Computed values

YSi3 (I4/mmm, #139); DFT (r2SCAN); calculated E_gap 0.0 eV
BaV6Se8 (R-3, #148); r2SCAN with spin–orbit coupling; V orbital moment for magnetization along the c axis -0.031 μB; orbital moment per V atom (M ∥ a) -0.017 μB